near-interfacial V_O in an amorphous Y2O3/SiO2 bilayer, both layers amorphous, distance to interface 1 = 1.3 Å, in a-Y2O3, Y coordination number 4 by TASK (remark: one site in one model; not converged with the cell's size; a lower structure may be missing; the same calculation in HSE06 missed its lab check) => thermodynamic transition level ε(+2/+1) relative to the valence band maximum of amorphous Y2O3 3.26 eV
bixbyite Y2O3, O_i-Si_Y, q = -1, point group C1 by r2SCAN => mean Si–O distance (defect Si to 4 O neighbours) 1.647 Å, shortest O–Si bond length at the defect 1.626 Å, net spin magnetic moment 0 μ_B